{"formula": "gaseous In(iPr)3⁺", "case": "doublet, cation of: triisopropylindium", "xc": "ωB97X-D3(BJ)", "zero-point vibrational energy [eV]": 7.589}